CePt2Al2 [P4/nmm] was studied in r2SCAN meta-GGA, where its nearest neighbours (Pt–Al) equals 2.48 Å and its nearest neighbours (Ce–Pt) equals 3.26 Å.
Within r²SCAN+U, NaNi(CO₃)(SO₄) [P2₁, #4] is found to have a nearest neighbours (C–O) of 1.23 Å, a nearest neighbours (S–O) of 1.46 Å, a nearest neighbours (Ni–O) of 1.97 Å and a nearest neighbours (Na–O) of 2.26 Å.